- Hf$_{7}$Si (I4/mmm): DFT (PBEsol) atomic volume 20.2 Å³/atom